Simulation summary

## Mn1 P1 S2 Se1, nanosheet
DFT (PBEsol) results
remark: not the ground state; doubtful: the cell and its end members may not have kept one structure
alloy formation energy referenced to the corresponding MnPSe3 and MnPS3 sheets: 4.768 meV/atom